Calculated properties

crystal; space group; theory; energy of mixing from GaAl2Se3 and InAl2Se3 in the C2/m structure [meV/atom]
InGaAl4Se6; Cm; r2SCAN+D3(BJ); 3.794